Computed values

Compound  Symmetry  Method  Result
Al$_{3}$C$_{3}$Cr$_{2}$W$_{4}$  C2/c, no. 15  r2SCAN  chromium electric field gradient (V$_{zz}$) 1.80 ×10²¹ V/m²; Cr quadrupolar asymmetry parameter η$_{Q}$ 0.62; magnitude of C$_{Q}$(Cr) 6.52 MHz; highest nuclear quadrupole resonance frequency of chromium 3.46 MHz
AmBa$_{2}$GaSe$_{5}$  P$\bar{1}$, no. 2  r²SCAN+rVV10  μ_Am 5.94 μB